First-principles data

Task: estimate the r²SCAN+rVV10 result for La2BiTe [R-3m].
Answer: volume 35.1 Å³/atom

Task: estimate the RPBE result for the (110) surface of Ta3Si [P42/n].
Answer: adsorption energy of H by RPBE -0.81 eV, adsorption energy of N by RPBE -1.49 eV and adsorption energy of H less that of N by RPBE 0.68 eV